First-principles data

According to PET-OMat-S+D3(BJ) (machine-learned potential), sodium iridium selenide (NaIrSe2) (R-3m) has a compression modulus of 68 GPa. According to PET-OMat-S (machine-learned potential), the Sc-Au-Ag compound ScAuAg2 (I4/mmm) has a compression modulus of 93 GPa. At the PET-OMAD-S (machine-learned potential) level, the Ca-Ir-Pd compound CaIrPd (Imma) shows a compression modulus of 137 GPa. At the GGA-PBEsol level, Cd6SeS3Te2 (C2) shows a compression modulus of 52 GPa. According to MACE-MPA-0+D3(BJ) (machine-learned potential), cesium rubidium iridium oxide (Cs2RbIrO6) (Fm-3m) has a compression modulus of 31 GPa. According to PET-OMAD-S (machine-learned potential), La3Zn3SiGe2 (R32) has a compression modulus of 74 GPa. At the rVV10 level, In4Sb2S3 (P-3m1) shows a compression modulus of 41 GPa. At the HSE level, lithium hafnium zirconium selenide (Li3Hf2ZrSe6) (P-31m) shows a compression modulus of 57 GPa. According to r2SCAN+rVV10, SnGeSc2S5 (R3m) has a compression modulus of 29 GPa. At the BLYP level, PtPbAsO6 (P312) shows a compression modulus of 81 GPa. At the MACE-MPA-0 (machine-learned potential) level, K2NaLiZn2O4 (Cm) shows a compression modulus of 36 GPa. According to HSE06+D3(BJ), bismuth gallium oxide (BiGaO3) (R-3) has a compression modulus of 56 GPa.